Simulation summary

Ti-Zn-Ga compound Ti2ZnGa5 [Cmmm] by HISS+SOC -> density of states within about 0.2 eV of the Fermi energy 0.374 states/eV per atom
Sr2Ge3Al [P-6m2] by HISS (remark: doubtful) -> density of states within about 0.2 eV of the Fermi energy 0.382 states/eV per atom
Al-Hf-Bi compound AlHfBi [P4/nmm] by vdW-DF2 -> density of states within about 0.2 eV of the Fermi energy 0.379 states/eV per atom
tin telluride (SnTe2) [R-3m] by SCAN+rVV10 (remark: doubtful: it relaxed to a cell whose proportions differ from the given one's by over 8%) -> density of states within about 0.2 eV of the Fermi energy 0.478 states/eV per atom
lead bismuth niobium oxide (Pb2BiNbO6) [P4/mmm] by BEEF-vdW -> density of states within about 0.2 eV of the Fermi energy 0.173 states/eV per atom
barium iron oxide (BaFeO3) [Pm-3m], ε_biax = -2.25% in the (001) plane, all other strains zero by HSE06 -> density of states within about 0.2 eV of the Fermi energy 0.084 states/eV per atom, spin polarization ratio near the Fermi energy 100 %, highest spin magnetic moment among all atomic sites 3.647 μ_B, strain energy 14.94 meV/atom, average of the two in-plane principal stresses (tension taken as positive) -9.195 GPa
lutetium platinum silicide (LuPt2Si2) [I4/mmm], using the LuCr2Si2 cell parameters by HSEsol -> density of states within about 0.2 eV of the Fermi energy 0.326 states/eV per atom
Ti-Pt-Pd compound TiPtPd2 [P4/mmm], using the HfPtPd2 cell parameters by vdW-DF2 (remark: doubtful: the average over energy may be far from the value at the Fermi level itself, and can even change the other way) -> density of states within about 0.2 eV of the Fermi energy 0.829 states/eV per atom, average Fermi velocity 1.804 10⁵ m/s
molybdenum selenide (MoSe2) [R-3m] by rVV10 -> density of states within about 0.2 eV of the Fermi energy 0.372 states/eV per atom, average Fermi velocity 3.426 10⁵ m/s
titanium niobium silicide (Ti2NbSi2) [P4/mbm] by r²SCAN -> density of states within about 0.2 eV of the Fermi energy 0.442 states/eV per atom
Ti-Pt-Co-Al compound Ti3Pt2CoAl3 [P-62m] by optB88-vdW -> density of states within about 0.2 eV of the Fermi energy 0.559 states/eV per atom
B19 TiPd [Pmma], ε_biax = +2.4% in the (100) plane, all other strains zero by BEEF-vdW -> density of states within about 0.2 eV of the Fermi energy 1.386 states/eV per atom, average Fermi velocity 2.569 10⁵ m/s, strain energy 16.14 meV/atom, average of the two in-plane principal stresses (tension taken as positive) 6.758 GPa
ordered Zr0.5Ti0.5As [P-3m1] by AM05 -> density of states within about 0.2 eV of the Fermi energy 0.710 states/eV per atom
ordered Ti0.25Zr0.75N [Pmmm] by PBEsol -> density of states within about 0.2 eV of the Fermi energy 0.352 states/eV per atom
Zn-Ag compound Zn5Ag [P4/mmm] by HSE12s -> density of states within about 0.2 eV of the Fermi energy 0.236 states/eV per atom
Nb-Ni compound NbNi3 [Pmmn] by HSE06 -> density of states within about 0.2 eV of the Fermi energy 0.399 states/eV per atom
ZrNbGe2Sb2 [P4mm] by LDA -> density of states within about 0.2 eV of the Fermi energy 0.291 states/eV per atom
W-Cu compound WCu [P6_3/mmc], using the NbCu cell parameters by r²SCAN -> density of states within about 0.2 eV of the Fermi energy 1.262 states/eV per atom, average Fermi velocity 2.579 10⁵ m/s, Drude plasma energy ħω_p averaged over directions 4.383 eV, in-plane Drude plasma frequency 4.324 eV, intraband plasma frequency ωp (E ∥ c) 4.498 eV, orientation-averaged ρλ product 8.441 10⁻¹⁶ Ω m²
TiNb2CN2 [I4mm] by PBEsol -> density of states within about 0.2 eV of the Fermi energy 0.411 states/eV per atom, Voigt–Reuss–Hill shear modulus 185.3 GPa, E_VRH 463.8 GPa, elastic stiffness constant C11 546.0 GPa, elastic stiffness constant C12 284.8 GPa, elastic stiffness constant C13 122.6 GPa
SnSeTe [P-3m1], using the TiSeTe cell parameters by optB88-vdW -> density of states within about 0.2 eV of the Fermi energy 0.445 states/eV per atom
lanthanum palladium iridium germanide (LaPdIrGe2) [I-4m2], using the LaCoIrGe2 cell parameters by PBEsol -> density of states within about 0.2 eV of the Fermi energy 0.688 states/eV per atom, Drude plasma energy ħω_p averaged over directions 3.691 eV, in-plane Drude plasma frequency 3.415 eV, intraband plasma frequency ωp (E ∥ c) 4.190 eV, orientation-averaged ρλ product 13.80 10⁻¹⁶ Ω m², bulk resistivity × MFP, basal plane 13.69 10⁻¹⁶ Ω m²
1T-VS2 [P-3m1], +2.4% uniaxial strain along [11-20], other dimensions held by r2SCAN+D3(BJ) -> density of states within about 0.2 eV of the Fermi energy 0.331 states/eV per atom, average Fermi velocity 1.371 10⁵ m/s, spin polarization ratio near the Fermi energy 89.54 %, highest spin magnetic moment among all atomic sites 1.132 μ_B, strain energy 4.264 meV/atom, uniaxial tensile stress (negative in compression) 3.164 GPa
Zn-Al compound Zn3Al [P6_3/mmc] by LDA -> density of states within about 0.2 eV of the Fermi energy 0.292 states/eV per atom
V4Mo [R-3m], at 12 GPa by LDA -> density of states within about 0.2 eV of the Fermi energy 1.290 states/eV per atom